Simulation summary

Formula; System; Functional; Remark; Result
bond scission of adsorbed CCCH2CH2CHO that gives CCCH2CH2CO* and H* on iridium (100); -; harmonic transition-state theory on rev-vdW-DF2; this method missed its lab check on barriers; "log10 of the forward rate constant in s⁻¹ (200 °C) 13.0; log10 of the forward rate constant in s⁻¹ (300 °C) 13.1; log10 of the forward rate constant in s⁻¹ (400 °C) 13.1; log10 of the backward rate constant in s⁻¹ (300 °C, per site at unit coverages) 5.6"
the reaction Mo(PhMe)2* → Mo(cyclo[C(CH2)CHCHCHCHCH])(PhMe)* + H* on Mo(110) precovered with 9.1 H per nm²; 1.75 nm² cell; harmonic transition-state theory on RPBE//rev-vdW-DF2; "may be too fast, as any rise to the separated fragments isn't counted; the reactant is unbound in this method, so this means little"; "log10 of the forward rate constant in s⁻¹ (200 °C) 11.1; log10 of the forward rate constant in s⁻¹ (300 °C) 11.4; log10 of the forward rate constant in s⁻¹ (400 °C) 11.7"
the reaction CH2N* → HCN* + H* on Al/Ru-terminated RuAl(110); -; harmonic transition-state theory on optB88-vdW//rev-vdW-DF2; the same calculation in rev-vdW-DF2 missed its lab check on barriers; "log10 of the forward rate constant in s⁻¹ (200 °C) 5.1; log10 of the forward rate constant in s⁻¹ (300 °C) 6.5; log10 of the forward rate constant in s⁻¹ (400 °C) 7.5; log10 of the backward rate constant in s⁻¹ (300 °C, per site at unit coverages) 3.6"
F transfer from adsorbed TiF4 to the surface, leaving adsorbed TiF3, on Si-terminated C54-TiSi2(111) already bearing 8.8 CH3 per square nanometer; supercell area of 1.36 nm²; harmonic transition-state theory on optB88-vdW//rev-vdW-DF2; "the same calculation in rev-vdW-DF2 missed its lab check on clean surfaces' barriers; the surface itself rearranges; the layer rearranges into a higher form than its reference, and a lower one may exist; may include a further rebuilding of the surface; DFT didn't follow the whole path; may be too fast, as any rise to the separated fragments isn't counted"; "log10 of the forward rate constant in s⁻¹ (200 °C) -4.6; log10 of the forward rate constant in s⁻¹ (300 °C) -1.9; log10 of the forward rate constant in s⁻¹ (400 °C) -0.1; log10 of the reaction probability per collision from the gas (300 °C, if the layer doesn't block it) -13.5"
NH3* → NH2* + H* on Ru(10-15) precovered with 2.2 tmm nm⁻²; 1.35 nm² cell, tmm: trimethylenemethane; harmonic transition-state theory on optB88-vdW//rev-vdW-DF2; "the same calculation in rev-vdW-DF2 missed its lab check on clean surfaces' barriers; the layer rearranges into a lower form than its reference; the layer has a lower arrangement that the search missed; counts from the reactant's rearranged layer; the top may be too high, as its layer is in a higher form than the reactant's; the search may have missed a lower arrangement of the layer"; "log10 of the forward rate constant in s⁻¹ (200 °C) 4.8; log10 of the forward rate constant in s⁻¹ (300 °C) 6.2; log10 of the forward rate constant in s⁻¹ (400 °C) 7.2"
reaction Ni(tmeda)(CH3)Cl* → Ni(tmeda)Cl* + CH3* on Al-terminated NiAl(100); tmeda: tetramethylethylenediamine; harmonic transition-state theory on RPBE//rev-vdW-DF2; "a bond is so stretched that an adsorbate may be little more than its pieces; the saddle has no imaginary mode on a rigid slab"; "log10 of the forward rate constant in s⁻¹ (200 °C) 9.3; log10 of the forward rate constant in s⁻¹ (300 °C) 9.8; log10 of the forward rate constant in s⁻¹ (400 °C) 10.2"
the reaction RhCl3* → RhCl2* + Cl* on Rh(111) precovered with 9.9 Si per nm²; 1.01 nm² cell; harmonic transition-state theory on RPBE//rev-vdW-DF2; "a bond is so stretched that an adsorbate may be little more than its pieces; it may split as it lands; may be too fast, as any rise to the separated fragments isn't counted"; "log10 of the forward rate constant in s⁻¹ (200 °C) 10.5; log10 of the forward rate constant in s⁻¹ (300 °C) 10.8; log10 of the forward rate constant in s⁻¹ (400 °C) 11.1"
the reaction CH3OH* → CH3* + OH* on Hf/N-terminated HfN(100); -; harmonic transition-state theory on r2SCAN+rVV10//rev-vdW-DF2; the same calculation in rev-vdW-DF2 missed its lab check on barriers; "log10 of the forward rate constant in s⁻¹ (200 °C) 6.0; log10 of the forward rate constant in s⁻¹ (300 °C) 7.3; log10 of the forward rate constant in s⁻¹ (400 °C) 8.3; log10 of the backward rate constant in s⁻¹ (300 °C, per site at unit coverages) -16.9; log10 of the reaction probability per collision from the gas (300 °C) -0.4"
elementary step Mo(PF3)6* → Mo(PF3)5* + PF3* on the Si-terminated tetragonal MoSi2(112) slab bearing 3.6 CH3 species per nm²; supercell area of 1.65 nm²; harmonic transition-state theory on optB88-vdW//rev-vdW-DF2; "the same calculation in rev-vdW-DF2 missed its lab check on clean surfaces' barriers; the barrier may be too high, as the path starts above the reactants' lowest state; only an estimate, as no saddle converged; may be too fast, as any rise to the separated fragments isn't counted"; "log10 of the forward rate constant in s⁻¹ (200 °C) -4.5; log10 of the forward rate constant in s⁻¹ (300 °C) -1.3; log10 of the forward rate constant in s⁻¹ (400 °C) 0.9; log10 of the reaction probability per collision from the gas (300 °C, if the layer doesn't block it) -12.1"
the reaction CH2CCHC* → CHCCHC* + H* on Al/Cu-terminated θ-CuAl2(101); -; harmonic transition-state theory on rev-vdW-DF2; "this method missed its lab check on barriers; the surface itself rearranges"; "log10 of the forward rate constant in s⁻¹ (200 °C) -1.8; log10 of the forward rate constant in s⁻¹ (300 °C) 0.8; log10 of the forward rate constant in s⁻¹ (400 °C) 2.6; log10 of the backward rate constant in s⁻¹ (300 °C, per site at unit coverages) 5.3"